Computed values

With PBE+D3(BJ), we obtain for TiSn$_{2}$S$_{2}$Se$_{4}$ (P3m1) (-2% uniaxial strain along [11-20]) a ΔE vs. the undeformed cell of 3.284 meV/atom and a stress along the uniaxial loading direction (positive for tension) of -2.255 GPa.
With DFT (PBEsol), we obtain for Cu$_{2}$PbGeS$_{4}$ (I$\bar{4}$) (+2.4% biaxial strain in the (001) plane, other dimensions held) (remark: without LO-TO splitting) a highest-frequency Γ mode without LO–TO splitting of 319 1/cm.